Within DFT-HSE06, HgZnSe₂ (Cm) (under uniaxial strain of +0.75% in the [11-20] direction) is found to have a calculated energy gap of 0.7 eV. Within r²SCAN+D3(BJ)-ATM, V₂TaC₂ (C2/c) is found to have a calculated energy gap of 0.0 eV. Within optB86b-vdW, hexachlorobenzene (C₆Cl₆) is found to have a calculated energy gap of 3.4 eV. Within DFT-HSE06, La₃SnO₂ (I4/mmm) is found to have a calculated energy gap of 0.0 eV. C₂H₆N₁₀O₂ (P-1) was studied in DD-r²SCANH, where its calculated energy gap equals 6.5 eV. InAlS₃ (P6₃/mmc) was studied in HSE06@PBE, where its calculated energy gap equals 2.2 eV. Within DFT-HSE06, Pb₃SnS₄ (Cmmm) is found to have a calculated energy gap of 0.4 eV. Na₂Al₂As₃ (P2₁/c) ((010) plane strained biaxially by +1.2%) was studied in HISS, where its calculated energy gap equals 2.1 eV. monoclinic Ga₂Se₃ (under uniaxial strain of +1% in the [001] direction) was studied in HSEsol, where its calculated energy gap equals 2.0 eV. In the lab, unstrained Ga2Se3 (β, Cc) shows a band gap of 2.04 eV (77 K, indirect, electroabsorption). Within mBEEF, Hf5In11 (P4mm) (on the lattice of Ti5In11) is found to have a calculated energy gap of 0.0 eV. Al₂SeSCl₂ (Pm) was studied in GW (G₀W₀@HSE06), where its calculated energy gap equals 6.0 eV. Within rSCAN, PbSnSe3 (P4/mbm) is found to have a calculated energy gap of 0.0 eV. Co₂Cu₃ (R-3m) was studied in HSE12s, where its calculated energy gap equals 0.0 eV. Rh₃CuAl₄ (Pmmm) was studied in DFT-HSE06, where its calculated energy gap equals 0.0 eV. MgCd2SSe2 (Cm) was studied in DD-RSH-CAM, where its calculated energy gap equals 2.9 eV. Within DFT-HSE06, SrZnF₄ (Cmcm) is found to have a calculated energy gap of 6.5 eV. AmO₂ (P4₂/mnm) was studied in DFT-PBEsol (remark: doubtful), where its calculated energy gap equals 0.0 eV. Zr₂Ti₂Zn (Cmmm) was studied in DFT-HSE06, where its calculated energy gap equals 0.0 eV. potarite (PdHg) (under +3% shear between [100] and [001]) was studied in DFT-r2SCAN, where its calculated energy gap equals 0.0 eV. Ca₄NiO₆ (R-3c) was studied in r²SCANh, where its calculated energy gap equals 2.6 eV. Within mTASK, C₁₀H₁₀FeN₄O₁₀ (P-1) (P = 4.5 GPa) is found to have a calculated energy gap of 0.4 eV. NaLiZnO2 (P3m1) (-1.2% uniaxial strain along [0001]) was studied in DFT-HSE06, where its calculated energy gap equals 3.4 eV. TiHf₂NbO₈ (Cm) (under uniaxial strain of +2.4% in the [001] direction) was studied in revTPSS, where its calculated energy gap equals 0.0 eV. Within BEEF-vdW, ZrMo3Se2Te6 (P3m1) is found to have a calculated energy gap of 0.0 eV. Within DFT (LDA), KB2SbO6 (R-3) is found to have a calculated energy gap of 3.6 eV. Within r²SCANh, Na₂PtC₆N₆ (P-31m) ((0001) plane strained biaxially by +0.5%) is found to have a calculated energy gap of 6.9 eV. Within DFT-r2SCAN, PbGe₃C (Imm2) (fixed SnGe₃C cell) is found to have a calculated energy gap of 0.0 eV. Within DFT-r2SCAN, Hf₃Co₄Al (R-3m) is found to have a calculated energy gap of 0.0 eV. ferroelectric orthorhombic HfO₂ was studied in DFT-HSE06, where its calculated energy gap equals 6.1 eV. As measured, HfO2 (phase not stated) has a band gap of 5.65 eV (indirect). TiCu₂Pt (P4/mmm) (fixed TiRu₂Pt cell) was studied in r²SCAN-L, where its calculated energy gap equals 0.0 eV. Within DD-r²SCANH, keatite (SiO₂) (P4₃2₁2) is found to have a calculated energy gap of 10.3 eV. Experimentally, SiO2 (phase not stated) has a band gap of 9.0 eV (300 K). Within WC, AlNbO4 (Cmcm) (on the lattice of AlVO4) is found to have a calculated energy gap of 3.6 eV.